Simulation summary

We ran HSE06 on r2SCAN geometries on an O atom (bonded to 1 Ga and 3 Zn; 3.29 Å from the defect) at interstitial H (charge +1; as a hydroxyl; nearest metals Zn at 2.3 Å, Zn at 2.4 Å, Ga at 2.5 Å, Zn at 2.5 Å and Zn at 2.5 Å) in amorphous Ga-Zn oxide (Ga:Zn = 1:2) (remark: such values missed their lab check; a learned potential made the glass) and found that its C_Q (e²qQ/h) of ¹⁷O is -2.75 MHz.